Within LDA, Al2Ta3 (100) (P4/mbm, no. 127) (thickness t = 10.4 Å) is found to have an electronic density of states near the Fermi level (within about 0.2 eV) of 0.732 states/eV per atom.
The (010) surface of ScHf3Pt2 (Pmc21) (8.1 Å film) was studied in GGA-PBEsol, where its electronic density of states near the Fermi level (within about 0.2 eV) equals 1.118 states/eV per atom.